thermal ALD of Cu on Cu(111) from [Cu(Me-amd)]2, then (CH3)3CNH2 (doses: 10 Pa for 2 s then 100 Pa for 10 s, with 5 s purges, Me-amd: N,N'-dimethylacetamidinate) was studied in a mean-field microkinetic model on optB88-vdW//rev-vdW-DF2 (worse than guessing on published processes) (remark: this model missed its lab check; the precursor already loosens a ligand as it lands; the model has no sink for the precursor's carbon, so any that stays limits growth; unlimited, CVD-like growth from an endless supply of gas), where its net Cu atom uptake per ALD cycle at 100 °C equals 0.34 atoms/nm², its net Cu atom uptake per ALD cycle at 300 °C equals 5600 atoms/nm² and its net Cu atom uptake per ALD cycle at 400 °C equals 160000 atoms/nm².